DFT results

rhombohedral Cd2Pd11Ba4H2 (0001) surface (R-3m) by DFT (r2SCAN) => surface energy 0.34 J/m2
tetragonal GeNbS (101) surface (P4/nmm) by r²SCAN+rVV10 => work function 4.97 eV
800 °C-grown Si with 10^20.12/cm³ B doping and 10^19.1/cm³ Sn co-doping by VASP (PBEsol) (remark: an upper limit) => log10 of the compensating charge per cm³ 12
rhombohedral HgBiO2Cl (R-3m) by r²SCAN+rVV10 => energy of formation -0.86 eV/atom
hexagonal CaTlP3O9 (P-6c2) by DFT (r2SCAN) => electronic permittivity by r2SCAN 2.60
Ru: the Ru(0001) surface with 2 Cl and 1 Cu added, and 1 Ru removed, structure 4653f4 by our DFT code (PBEsol) => energy from the start -0.27 eV
rhombohedral GaRbO2 (R-3m), N dopant on an O site by r²SCAN, against HSE06's band edges => defect's donor level, below the conduction-band bottom 3.38 eV, dopant's acceptor level above the valence-band top 2.44 eV, defect's deepest level, from the nearer band edge 2.30 eV
tetragonal MgSr2O2Cl2 (I4/mmm) by DFT (r2SCAN) => density 3.99 g/cm³, energy above competing phases 32 meV/atom, cohesive energy 4.86 eV/atom
orthorhombic GaTh (111) surface (Cmcm) by DFT (PBE) => surface energy 1.12 J/m2
Si: the Si(001) surface with 1 Br, 1 P and 1 Si added, structure 8aa7e8 by our DFT code (PBEsol) => energy from the start -1.07 eV
tetragonal Cu2ErGe2 (I4/mmm), ion: H, by: interstitial, directions: 1 by a learned potential (on structures that it relaxed and DFT didn't) => migration barrier for interstitial H along the easiest path, by a learned potential 0.32 eV
GaSb, doped with 10^18.82 cm⁻³ Cd, grown at 550 °C with anion share 0.45 by our DFT code (r²SCAN) => log10 of the holes per cm³ 18.89, acceptor level 0.0120 eV, supersaturation -0.420 eV
tetragonal PtSi39 (I-4) by r²SCANh => density 2.68 g/cm³
Pt5SnP (P4/mmm) by r²SCAN, harmonic => lowest optical phonon at Γ (negative if imaginary) by r2SCAN 50 cm⁻¹, highest phonon at Γ without the LO shift by r2SCAN 345 cm⁻¹, lowest phonon among the waves that double the cell (negative if imaginary) by r2SCAN 23 cm⁻¹, most imaginary phonon (negative, or 0 if there is none) by r2SCAN 0 cm⁻¹, top of the phonon spectrum by r2SCAN 361 cm⁻¹, mean phonon frequency by r2SCAN 130 cm⁻¹
orthorhombic MgGe14MoO32 (Cmmm) by r²SCAN+rVV10 => volume 9.4 Å³/atom
TlAlF6 (P21/c) by r²SCAN+rVV10 => mean electron mass 0.73 m_e